Calculations on NaGeP (11-20) in P6₃mc (10.9 Å thin film) with DFT-HSE06 yield a theoretical electronic band gap of 0.98 eV. With MS-B86bl, we obtain for Pt₄Cu (110) in I4/m (12.9 Å thin film) a theoretical electronic band gap of 0.00 eV.